Computed values

La3NiAl2O9 (P321) by r2SCAN+U => electric field gradient V$_{zz}$ at Ni 0.09 ×10²¹ V/m², asymmetry parameter η of the Ni EFG tensor 0.00, Ni quadrupolar coupling constant C$_Q$ (absolute value) 0.362 MHz, frequency of the uppermost Ni NQR line 0.181 MHz
monoclinic C$_8$H$_{18}$Si$_2$ (#14) by r2SCAN+rVV10 shifted to the HSE06 gap => refractive index at 589 nm in a direction 35° from the a axis 1.56, refractive index along the b axis at 589 nm 1.60, refractive index at 19° from [001] at a wavelength of 589 nm 1.68
orthorhombic C$_5$H$_6$ClN$_3$O (#62) by r2SCAN+rVV10 => theoretical band-gap energy 4.0 eV
monoclinic Cl$_5$CuRbTl (#15) by r2SCAN+U+rVV10 => Rb 4p electron count per atom (filled states) 6.0, centroid of the occupied Rb 4p PDOS (E$_{VBM}$ = 0) -9.42 eV, Tl 6s electron count per atom (filled states) 1.1, centroid of the occupied Tl 6s PDOS (E$_{VBM}$ = 0) -6.51 eV, Tl 6p electron count per atom (filled states) 1.3, Cu 3d electron count per atom (filled states) 9.8
Pu3PN3 (R-3) by r2SCAN => opposite-spin valence band edge below the VBM 0.71 eV, fully spin-polarised energy range at the bottom of the conduction band 0.78 eV
tetragonal Pd$_9$ScZn$_2$ (#123) by r2SCAN => interband part of Im ε(ω) at a photon energy of 0.5 eV 104, interband part of Im ε(ω) at a photon energy of 0.75 eV 46, interband part of Im ε(ω) at a photon energy of 1 eV 26, interband part of Im ε(ω) at a photon energy of 1.25 eV 20, interband part of Im ε(ω) at a photon energy of 1.5 eV 18, interband part of Im ε(ω) at a photon energy of 2 eV 22
orthorhombic MnN$_4$SrTa$_2$ (#63) by r2SCAN => absolute value of the spin moment μ$_S$ at the Mn site (SOC included) 2.60 Bohr magnetons
hexagonal CuSbSr (#194) by GW (G0W0@HSE06) => quasiparticle weight at the valence band maximum 0.78, Z$_{CBM}$ 0.79
Ca2Zn12Ga5 (R-3m) by r2SCAN => (ρλ)_max (worst transport axis) 23.1 ×10⁻¹⁶ Ω m²
orthorhombic NiRhRu (#44) by r2SCAN => interband part of Im ε(ω) at a photon energy of 3 eV 18, interband part of Im ε(ω) at a photon energy of 5 eV 5.1
trigonal Br$_9$Cu$_2$PdRb$_3$ (#164) by r2SCAN+rVV10 => minimum Cu–Br interatomic distance 2.54 Å, minimum Pd–Br interatomic distance 2.57 Å, minimum Rb–Br interatomic distance 3.60 Å
RbMo3Se3 (P63/m) by r2SCAN => bulk elastic modulus 33 GPa
RhPt2Ga8 (C2/m) by r2SCAN => plasma frequency ω$_p$ 4.59 eV, root-mean-square Fermi velocity 6.58 ×10⁵ m/s, ρ$_{0λ}$ product 17.0 ×10⁻¹⁶ Ω m², smallest intraband plasma frequency 4.06 eV, ħω_p (max) 5.24 eV, resistivity–mean free path product along the best axis 14.7 ×10⁻¹⁶ Ω m²
orthorhombic AgOY (#64) by r2SCAN => atomic volume 18 Å³/atom
Hf(HPO3)2 (P-3m1) by r2SCAN+rVV10 => minimum H–P interatomic distance 1.39 Å, minimum P–O interatomic distance 1.52 Å, minimum Hf–O interatomic distance 2.05 Å
tetragonal As$_5$SbSn$_4$ (#139) by r2SCAN => real part of the dielectric function at 633 nm -29, imaginary part of the dielectric function at 633 nm 43
LaPtAu (C2/m) by r2SCAN => minimum Pt–Pt interatomic distance 2.71 Å, minimum Pt–Au interatomic distance 2.78 Å, minimum La–Pt interatomic distance 2.99 Å
trigonal CN$_2$O$_2$Y$_2$ (#164) by r2SCAN => Pugh's ratio B/G 4.61, longitudinal elastic wave velocity (v$_l$) 6.26 km/s, S-wave velocity V$_S$ 2.57 km/s, mean sound speed 2.91 km/s, characteristic Debye temperature Θ 360 K, minimum lattice thermal conductivity κ$_{min}$ 1.1 W/m·K
CsCl-type RuSi (Pm-3m) by r2SCAN => Ru 4d electron count per atom (filled states) 7.6, DOS-weighted average of E − E$_F$ over occupied Ru 4d states -3.75 eV, Si 3p electron count per atom (filled states) 2.5, DOS-weighted average of E − E$_F$ over occupied Si 3p states -5.77 eV
BaZnSn2 (Cmcm) by r2SCAN => theoretical band-gap energy 0.0 eV
Au2Se (Pn-3m) by r2SCAN+rVV10 => average net Bader charge per Au atom 0.04 e, average net Bader charge per Se atom -0.08 e
Ba2Pt4GaSn3 (P-4m2) by r2SCAN => interband part of Im ε(ω) at a photon energy of 3 eV 6.7, interband part of Im ε(ω) at a photon energy of 5 eV 6.8
CsTl2OsCl8 (P2/m) by r2SCAN+rVV10 shifted to the HSE06 gap => theoretical onset–gap separation (E$_{onset}$ − E$_{gap}$) 0.02 eV, optical absorption edge at 10 μm⁻¹ (direct transitions only) 0.95 eV, absorption coefficient at 589 nm from direct transitions 6.2 per μm, ideal solar cell efficiency η (thickness L = 0.5 μm, direct absorption) 27.3 %
cubic La$_3$Ni$_3$Sb$_4$ (#220) by r2SCAN => unscreened intraband plasma energy 1.33 eV, lowest bulk plasmon energy 14.40 eV, total solar absorptance of an opaque surface 55 %, fraction of daylight transmitted by a 10-nm-thick film 30 %, mean ε2 over 800–2500 nm (interband only, no Drude term) 18
orthorhombic Ni$_3$RhZr$_4$ (#25) by r2SCAN => Zr 4d electron count per atom (filled states) 3.1, DOS-weighted average of E − E$_F$ over occupied Zr 4d states -2.26 eV, Ni 3d electron count per atom (filled states) 8.8, DOS-weighted average of E − E$_F$ over occupied Ni 3d states -2.26 eV, Rh 4d electron count per atom (filled states) 8.3, DOS-weighted average of E − E$_F$ over occupied Rh 4d states -3.15 eV
orthorhombic CaMg$_6$ (#62) by r2SCAN => (ρλ)_max (worst transport axis) 32.3 ×10⁻¹⁶ Ω m²
monoclinic F$_5$SrV (#15) by r2SCAN+U => elastic constant C$_{11}$ 154 GPa, elastic constant C$_{12}$ 23.9 GPa, elastic constant C$_{13}$ 53.6 GPa, elastic constant C$_{22}$ 122 GPa, elastic constant C$_{23}$ 52.1 GPa, elastic constant C$_{33}$ 102 GPa
orthorhombic Ca$_3$Ga$_2$Sr (#26) by r2SCAN => reflectivity at 450 nm 56 %, reflectivity at 550 nm 58 %, reflectivity at 633 nm 54 %, reflectivity at 650 nm 54 %
tetragonal BiCa$_3$Pd$_{12}$ (#123) by r2SCAN => interband part of Im ε(ω) at a photon energy of 3 eV 12, interband part of Im ε(ω) at a photon energy of 5 eV 6.4
C8H20N2NiO6 (P21/c) by r2SCAN+rVV10 shifted to the HSE06 gap => zero-frequency electronic refractive index 1.55, electronic contribution to the dielectric constant 2.41, refractive index at 589 nm 1.56, static electronic birefringence 0.036, optical birefringence at 589 nm 0.037, Abbe value 73
Rb2KCrF6 (I4/m) by r2SCAN+U shifted to the HSE06 gap => optical absorption edge at 1 μm⁻¹ (direct transitions only) 8.53 eV, theoretical onset–gap separation (E$_{onset}$ − E$_{gap}$) 2.69 eV, optical absorption edge at 10 μm⁻¹ (direct transitions only) 8.75 eV, absorption coefficient at 589 nm from direct transitions 0.00 per μm, ideal solar cell efficiency η (thickness L = 0.5 μm, direct absorption) 0.0 %
tetragonal GeNiPd (#129) by r2SCAN => plasma frequency ω$_p$ 3.43 eV, root-mean-square Fermi velocity 6.24 ×10⁵ m/s, ρ$_{0λ}$ product 27.2 ×10⁻¹⁶ Ω m², smallest intraband plasma frequency 3.31 eV, ħω_p (max) 3.49 eV, resistivity–mean free path product along the best axis 25.8 ×10⁻¹⁶ Ω m²